Simulation summary

compound  space group  functional  result
CuSe6Br2  P-1  r2SCAN+rVV10  effective electron mass at 20° to the ab-plane normal 2.6 m_0; m_e* (13° from [1−10]) 3.8 m_0; electron mass 30° off the a-axis 14 m_0
C14H13NO6  P-1  r2SCAN+rVV10  conduction-band effective mass at 7° to the b direction 30 m_0; effective electron mass at 7° to the ab-plane normal 33 m_0
Ba2GeTe2S2  P21/m  r2SCAN+rVV10  m_e* at 2° from c 0.23 m_0; conduction-band effective mass along b 1.2 m_0; effective electron mass at 2° to the a* axis 1.6 m_0
NaNpS2  I41/amd  r2SCAN  ab-plane effective electron mass 0.25 m_0; effective electron mass in the c direction 1.7 m_0
Nd4Re2O11  P42/n  r2SCAN  effective electron mass in the c direction 7.3 m_0
CoIn2Te4  I-42m  r2SCAN+rVV10  ab-plane effective electron mass 0.53 m_0; effective electron mass in the c direction 0.34 m_0
AgCl2  C2/m  r2SCAN+rVV10  effective electron mass in the c direction 2.2 m_0; conduction-band effective mass along b 3.8 m_0
Al2O3  P21/c  r2SCAN  effective electron mass at 15° to the ab-plane normal 0.40 m_0; conduction-band effective mass normal to that direction 0.41 m_0
CsLiN2H4S2O6  P-1  r2SCAN  m_e* (16° from [1−11]) 0.52 m_0; m_e* (27° from [110]) 0.54 m_0; m_e* (13° from [1−1−1]) 0.56 m_0
Cd2FeI6  C2/m  r2SCAN+U+rVV10  conduction-band effective mass along b 0.70 m_0; electron effective mass along a 2.5 m_0
BaY2Se4  Cmcm  r2SCAN+rVV10  electron effective mass along a 0.27 m_0; conduction-band effective mass along b 0.61 m_0; effective electron mass in the c direction 1.1 m_0
CsRbAuBr  R3m  r2SCAN+rVV10  ab-plane effective electron mass 0.49 m_0; effective electron mass in the c direction 0.35 m_0